Calculated properties

Task: estimate the HSE06 on r²SCAN geometries result for a Zn atom (bonded to 4 O; 3.09 Å from the defect) at an O vacancy holding one H (charge -1; as H on metal; the missing O was bonded to 1 In and 3 Zn; nearest metals Zn at 1.6 Å, Zn at 1.8 Å, In at 2.0 Å, Zn at 2.2 Å and Zn at 3.1 Å) in a-In–Ga–Zn–O with cation ratio In:Ga:Zn = 5:1:6 (remark: such values missed their lab check; a learned potential made the glass; it may ionize in a larger cell; metals trap two of the electrons, and in HSE06 such forms are almost never as stable as charge +1).
Answer: nuclear quadrupole coupling constant C_Q of ⁶⁷Zn -17.4 MHz

Q: What does r2SCAN give for a Zn atom (bonded to 4 O; 2.96 Å from the defect) at an O vacancy holding two H (charge +2; as one H on metal and a hydroxyl; the missing O was bonded to 2 In and 1 Ga; nearest metals Ga at 1.9 Å, In at 2.0 Å, In at 2.3 Å, Ga at 3.3 Å and Zn at 3.6 Å) in a-InGaZnO4 obtained at a quenching rate of 3 K ps⁻¹ (remark: such values missed their lab check; a learned potential made the glass)?
A: The nuclear quadrupole coupling constant C_Q of ⁶⁷Zn is 31.4 MHz and the electric field gradient asymmetry parameter is 0.69.

Q: What does r2SCAN give for a Zn atom (neighbours O at 1.93, 1.95 and 2.07 Å; H at 1.77 Å; nearest metal Zn at 2.96 Å; 1.77 Å from the defect) at an O vacancy holding one H (charge +1; as H on metal; the missing O was bonded to 3 In and 1 Zn; nearest metals Zn at 2.0 Å, In at 2.1 Å, In at 2.2 Å, In at 2.7 Å and Zn at 2.8 Å) in amorphous InZnO_x (In/Zn = 1/3) (remark: such values missed their lab check; a learned potential made the glass)?
A: The nuclear quadrupole coupling constant C_Q of ⁶⁷Zn is 24.4 MHz and the electric field gradient asymmetry parameter is 0.66.

Q: What does HSE06 on r²SCAN geometries give for a Zn atom (neighbours O at 1.91, 2.01 and 2.05 Å; H at 1.64 Å; nearest metal Ga at 3.00 Å; 1.64 Å from the defect) at an O vacancy holding one H (charge -1; as H on metal; the missing O was bonded to 1 In, 1 Ga and 1 Zn; nearest metals Zn at 1.5 Å, Ga at 1.6 Å, In at 2.4 Å, Ga at 3.1 Å and Zn at 3.3 Å) in amorphous In-Ga-Zn oxide (In:Ga:Zn = 1:3:2) (remark: such values missed their lab check; a learned potential made the glass; the structure isn't a minimum in HSE06; metals trap two of the electrons, and in HSE06 such forms are almost never as stable as charge +1)?
A: The nuclear quadrupole coupling constant C_Q of ⁶⁷Zn is -24.0 MHz and the electric field gradient asymmetry parameter is 0.66.

Task: estimate the LAK on r²SCAN geometries result for a Zn atom (bonded to 4 O; 2.68 Å from the defect) at an O vacancy holding two H (charge +2; as one H on metal and a hydroxyl; the missing O was bonded to 2 In and 2 Zn; nearest metals Zn at 1.8 Å, In at 2.1 Å, In at 2.4 Å, Zn at 3.0 Å and Ga at 3.4 Å) in amorphous In-Ga-Zn oxide (In:Ga:Zn = 1:1:2) (remark: such values missed their lab check; a learned potential made the glass).
Answer: nuclear quadrupole coupling constant C_Q of ⁶⁷Zn 21.0 MHz

Q: What does LAK on r²SCAN geometries give for a Zn atom (bonded to 4 O; 3.99 Å from the defect) at interstitial H (charge -1; as H on metal; nearest metals In at 1.8 Å, In at 2.5 Å, In at 2.9 Å, In at 3.2 Å and Zn at 3.3 Å) in amorphous In-Ga-Zn oxide (In:Ga:Zn = 2:1:3) (remark: such values missed their lab check; a learned potential made the glass; usually not the lowest form at this charge)?
A: The nuclear quadrupole coupling constant C_Q of ⁶⁷Zn is 25.1 MHz.